First-principles data

| Compound | Symmetry | Theory | Formation energy [eV/atom] |
|---|---|---|---|
| Cs2Ca2PAs | P4mm | DFT-PBEsol | -0.85 |